First-principles data

compound  symmetry  system  expt.  functional  remark  result
cubic LiMoOsAl  F-43m  ε_biax = -2.4% in the (001) plane  -  PET-OMat-S (machine-learned potential)  -  min. optical phonon freq. at Γ (imag. as negative) 186.1 1/cm
monoclinic Cu2CdSiS2Te2  C2  uniaxially strained by -1% along [001]  -  PET-OMat-S (machine-learned potential)  -  min. optical phonon freq. at Γ (imag. as negative) 48.66 1/cm
trigonal Sc3N2  P-3m1  ε_biax = +0.5% in the (0001) plane  -  DFT-r2SCAN  -  min. optical phonon freq. at Γ (imag. as negative) 150.8 1/cm
monoclinic MgWS4  P2/c  -  -  DFT (LDA)  -  min. optical phonon freq. at Γ (imag. as negative) 48.29 1/cm
tetragonal NaInPbO4  I-4  -  -  DFT-r2SCAN  -  min. optical phonon freq. at Γ (imag. as negative) 120.5 1/cm; mean electronic dielectric constant ε∞ 3.680; static refractive index n(0) averaged over directions 1.919
hexagonal SrCuBi  P-6m2  -  -  PET-OMat-S (machine-learned potential)  -  min. optical phonon freq. at Γ (imag. as negative) 54.78 1/cm
rhombohedral CoPtF6  R-3  under biaxial strain of +1.6% in the (10-10) plane, other dimensions fixed  -  SevenNet-l3i5 (machine-learned potential)  -  min. optical phonon freq. at Γ (imag. as negative) 80.77 1/cm
tetragonal TiRuRh2  P4/mmm  -  -  DFT-PBEsol  -  min. optical phonon freq. at Γ (imag. as negative) 156.6 1/cm; ρph(300 K) in the ab plane 16.66 μΩ-cm; e-ph resistivity at 300 K (I ∥ c) 14.21 μΩ-cm; λe-ph 0.656; electronic mean free path at T = 300 K 4.567 nm
tetragonal HfTiHg  P4/nmm  lattice fixed to that of HfTiAg  -  PET-OMAD-S (machine-learned potential)  -  min. optical phonon freq. at Γ (imag. as negative) 68.58 1/cm
orthorhombic Sc2ZnSb  Amm2  -  -  PET-OMAD-S (machine-learned potential)  -  min. optical phonon freq. at Γ (imag. as negative) 82.69 1/cm
tetragonal HfZr3Ag2  P4mm  -  -  DFT-r2SCAN  -  min. optical phonon freq. at Γ (imag. as negative) 68.60 1/cm
MnRuPdAl  F-43m  -  -  DFT-HSE06  not the ground state  min. optical phonon freq. at Γ (imag. as negative) 189.9 1/cm
WAlO4  Cmmm  -1.5% uniaxial strain along [001]  -  PET-OMat-S (machine-learned potential)  doubtful: it relaxed to a cell whose proportions differ from the given one's by over 8%  min. optical phonon freq. at Γ (imag. as negative) 149.7 1/cm
trigonal BaNiZnF6  P312  -  -  PBEsol+U  -  min. optical phonon freq. at Γ (imag. as negative) 62.47 1/cm
cubic V3CuN  Pm-3m  -  -  DFT-HSE06  -  min. optical phonon freq. at Γ (imag. as negative) 187.7 1/cm
BeZn4S5  I-4m2  -  -  DFT-PBEsol  -  min. optical phonon freq. at Γ (imag. as negative) 71.18 1/cm; mean electronic dielectric constant ε∞ 5.953; lattice thermal conductivity (κxx + κyy + κzz)/3 at 300 K 21.89 W/(m·K); κph(300 K) perpendicular to the c axis 24.34 W/(m·K); isotopically pure lattice thermal conductivity κ_pure at 300 K, averaged over x, y and z 23.47 W/(m·K); static refractive index n(0) averaged over directions 2.440
trigonal W3VSi2C6  P3m1  -  -  DFT-r2SCAN  -  min. optical phonon freq. at Γ (imag. as negative) 40.37 1/cm
monoclinic Zr4Fe2Ni2Bi3Sb  C2  -  -  DFT-r2SCAN  -  min. optical phonon freq. at Γ (imag. as negative) 73.43 1/cm
hexagonal ScGa2  P6/mmm  -  -  BEEF-vdW  -  min. optical phonon freq. at Γ (imag. as negative) 40.32 1/cm
AuCd-type MoIr  -  uniaxially strained by -3% along [001], zero transverse strain  -  DFT-HSE06  -  min. optical phonon freq. at Γ (imag. as negative) -48.61 1/cm
Cd5S2Se2Te  R3m  -  -  DFT-PBEsol  -  min. optical phonon freq. at Γ (imag. as negative) 39.61 1/cm
W3MoS4Te4  P3m1  -3% biaxial strain in the (0001) plane, other dimensions held  -  PET-OMAD-S+D3(BJ) (machine-learned potential)  -  min. optical phonon freq. at Γ (imag. as negative) 23.67 1/cm
trigonal Pt3TeS2Se3  P3m1  -  -  rVV10  -  min. optical phonon freq. at Γ (imag. as negative) 26.05 1/cm
Mn4Fe2GeSi  P-4m2  at 4 GPa  -  DFT-PBEsol  doubtful  min. optical phonon freq. at Γ (imag. as negative) 159.3 1/cm
cubic TiNbMoIr  F-43m  -  -  BEEF-vdW  -  min. optical phonon freq. at Γ (imag. as negative) 174.4 1/cm
Ta2Nb2GeSi  P4mm  on the lattice of Ta2Zr2GeSi  -  DFT-r2SCAN  -  min. optical phonon freq. at Γ (imag. as negative) 61.43 1/cm
trigonal W2Mo2S7Se  P3m1  -  -  GFN1-xTB (tight binding)  doubtful: it relaxed to a cell whose proportions differ from the given one's by over 8%  min. optical phonon freq. at Γ (imag. as negative) 13.95 1/cm
orthorhombic RbVTe3  C2221  -  -  DFT-HSE06  -  min. optical phonon freq. at Γ (imag. as negative) 22.37 1/cm
rhombohedral Cd4SSe3  R3m  ε_biax = -2% in the (0001) plane  -  DFT-PBEsol  -  min. optical phonon freq. at Γ (imag. as negative) 26.34 1/cm
LaZnSi  P-6m2  +2% biaxial strain in the (0001) plane  -  PET-OMAD-S (machine-learned potential)  -  min. optical phonon freq. at Γ (imag. as negative) 83.50 1/cm
shcherbinaite (vanadium(V) oxide)  -  +0.75% [010]/[100] shear strain  unstrained V2O5 (Pmmn): electronic permittivity 4, refractive index 2.42  DFT-PBEsol  -  min. optical phonon freq. at Γ (imag. as negative) 63.09 1/cm; mean electronic dielectric constant ε∞ 5.457; static refractive index n(0) averaged over directions 2.336
magnesium aluminate spinel  -  -  thermal conductivity 0.15 W/(cm K) (spinel, single crystal, 298 K)  DFT-r2SCAN  -  min. optical phonon freq. at Γ (imag. as negative) 270.2 1/cm; lattice thermal conductivity (κxx + κyy + κzz)/3 at 300 K 37.52 W/(m·K); isotopically pure lattice thermal conductivity κ_pure at 300 K, averaged over x, y and z 38.02 W/(m·K)